Simulation summary

| compound | symmetry | theory | result |
|---|---|---|---|
| Ti2SiC | P63/mmc | DFT-PBEsol | Allen–Dynes logarithmic average frequency 30.3 meV; product λ⟨ω²⟩ of EPC constant and mean square phonon frequency 462 meV² |
| rhombohedral Zr2Ta3Al | R-3c | DFT-r2SCAN | Allen–Dynes logarithmic average frequency 10.2 meV; λ_L (clean limit, r2SCAN) 97 nm; clean-limit coherence length (r2SCAN) 31 nm; Fermi-surface variation of the superconducting energy gap Δ calculated with r2SCAN 61 %; λ_ep⟨(ħω)²⟩ with the r²SCAN functional 152 meV² |
| tetragonal AuPbBi | I4mm | DFT-PBEsol | Allen–Dynes logarithmic average frequency 4.1 meV; λ_L (clean limit) 47 nm; clean-limit coherence length 127 nm; superconducting gap variation over the Fermi surface 36 %; product λ⟨ω²⟩ of EPC constant and mean square phonon frequency 39 meV² |
| tetragonal NaCuAs | P4/nmm | DFT-PBEsol | Allen–Dynes logarithmic average frequency 12.5 meV; product λ⟨ω²⟩ of EPC constant and mean square phonon frequency 76 meV² |
| NaSn | P4/mmm | DFT-PBEsol | Allen–Dynes logarithmic average frequency 8.5 meV; λ_L (clean limit) 33 nm; clean-limit coherence length 462 nm; superconducting gap variation over the Fermi surface 100 %; product λ⟨ω²⟩ of EPC constant and mean square phonon frequency 60 meV² |
| NaPdH2 | P4/mmm | DFT-PBEsol | Allen–Dynes logarithmic average frequency 53.7 meV; product λ⟨ω²⟩ of EPC constant and mean square phonon frequency 2617 meV² |
| orthorhombic Na2PtH3 | Immm | DFT-PBEsol | Allen–Dynes logarithmic average frequency 35.9 meV; product λ⟨ω²⟩ of EPC constant and mean square phonon frequency 2074 meV² |
| L10 AgAu | - | DFT-PBEsol | Allen–Dynes logarithmic average frequency 10.6 meV; product λ⟨ω²⟩ of EPC constant and mean square phonon frequency 22 meV² |
| SrCu2Ga | R-3m | DFT-PBEsol | Allen–Dynes logarithmic average frequency 10.0 meV; λ_L (clean limit) 40 nm; clean-limit coherence length 2789 nm; product λ⟨ω²⟩ of EPC constant and mean square phonon frequency 65 meV² |
| La | R-3m | DFT-PBEsol | Allen–Dynes logarithmic average frequency 6.3 meV; λ_L (clean limit) 85 nm; clean-limit coherence length 20 nm; superconducting gap variation over the Fermi surface 22 %; product λ⟨ω²⟩ of EPC constant and mean square phonon frequency 74 meV² |
| MgAl2 | Fd-3m | DFT-PBEsol | Allen–Dynes logarithmic average frequency 20.3 meV; λ_L (clean limit) 29 nm; clean-limit coherence length 1089 nm; product λ⟨ω²⟩ of EPC constant and mean square phonon frequency 281 meV² |
| cubic LiPdBe2 | Fm-3m | DFT-PBEsol | Allen–Dynes logarithmic average frequency 20.3 meV; λ_L (clean limit) 29 nm; clean-limit coherence length 234 nm; superconducting gap variation over the Fermi surface 39 %; product λ⟨ω²⟩ of EPC constant and mean square phonon frequency 627 meV² |
| tetragonal LuZrGe | I4/mmm | DFT-PBEsol | Allen–Dynes logarithmic average frequency 13.7 meV; λ_L (clean limit) 72 nm; clean-limit coherence length 100 nm; superconducting gap variation over the Fermi surface 64 %; product λ⟨ω²⟩ of EPC constant and mean square phonon frequency 174 meV²; B_c(0 K) 35 mT |
| orthorhombic Y2MgTlPb2 | Immm | DFT-PBEsol | Allen–Dynes logarithmic average frequency 9.2 meV; λ_L (clean limit) 63 nm; clean-limit coherence length 3564 nm; product λ⟨ω²⟩ of EPC constant and mean square phonon frequency 58 meV² |
| LaN2 | C2/c | DFT-PBEsol | Allen–Dynes logarithmic average frequency 21.7 meV; λ_L (clean limit) 47 nm; clean-limit coherence length 809 nm; product λ⟨ω²⟩ of EPC constant and mean square phonon frequency 807 meV² |
| TiCu4Au | F-43m | DFT-PBEsol | Allen–Dynes logarithmic average frequency 16.4 meV; λ_L (clean limit) 70 nm; clean-limit coherence length 67 nm; superconducting gap variation over the Fermi surface 47 %; product λ⟨ω²⟩ of EPC constant and mean square phonon frequency 217 meV² |